Simulation summary

Crystal  Symmetry  System  Method  Remark  Result
Al5TaTi4  P4/mmm  -  LDA  -  formation energy per atom -0.39 eV/atom
La2SbSe  R-3m  -  r²SCAN  -  volume per atom 31.8 Å³ per atom
Cu2B2SSe3  Pc  -  HSE  -  relative energy vs. the C2 ordering with 50% heteroatomic pairs 3.901 meV atom⁻¹
AsCCo2Cr4  P-3m1  -  GGA-PBEsol  -  formation energy per atom 0.16 eV/atom
AlCr2LuO6  R3  in the ScCr2AlO6 lattice  r²SCAN  -  c44 130.0 GPa; maximum local spin moment 2.555 μ_B; isotropic Poisson ratio (VRH) 0.311; vL (polycrystal) 7.661 km s⁻¹; speed of sound (shear waves, polycrystal) 4.009 km s⁻¹; Debye characteristic temperature from elastic data 622.5 K
Al3PAs2  I-4m2  -  GGA-PBEsol  -  formation energy per atom -0.48 eV/atom
Hf3Sn2  P4/mbm  -  MS-B86bl  -  volume per atom 21.7 Å³ per atom
NbS6W2  P-6m2  -  r2SCAN+D3(BJ)  -  mean density of states in a window of roughly ±0.2 eV centred on EF 0.301 states/eV per atom
CIF3  Cmc21  +1.5% biaxial strain in the (010) plane, other dimensions held  LDA  -  computed band-gap energy 3.44 eV
Nb3Ta2W3  Immm  -  GGA-PBEsol  without LO-TO splitting  maximum zone-center phonon frequency (no LO-TO splitting) 240 cm^-1
Ir8Ni  I4/mmm  -  GFN1-xTB (tight binding)  -  c44 64.80 GPa; isotropic Poisson ratio (VRH) 0.319; vL (polycrystal) 3.633 km s⁻¹; speed of sound (shear waves, polycrystal) 1.871 km s⁻¹; Debye characteristic temperature from elastic data 252.2 K
Cu6TaTe8V  P-4m2  under biaxial strain of +3% in the (110) plane  MACE-MPA-0 (machine-learned potential)  -  volume per atom 28.2 Å³ per atom